Computed values

DFT (PBE) gives orthorhombic Al3PAs2 (Imm2, No. 44) a low-frequency dielectric constant of 11.2.

PET-OMAD-S (machine-learned potential) predicts that trigonal VSi3C4 (P3m1, No. 156) has a stiffness matrix element C44 of 86.17 GPa, a VRH Poisson's ratio of 0.256, a polycrystalline P-wave velocity of 10.21 km/s, a vt (polycrystal) of 5.846 km/s and a Debye temperature from elastic constants of 880.8 K.

DFT (PBEsol) gives TaWAl (P-6m2) a ΔHf of 0.22 eV atom⁻¹.

LDA+U gives tetragonal Sc2RuAlO6 (I4/m, No. 87) an electronic DOS in a window of about ±0.2 eV centered on the Fermi energy of 0.505 states/eV per atom, a spin polarisation in the vicinity of the Fermi level of -78.47 % and a largest on-site spin moment of 0.724 μB.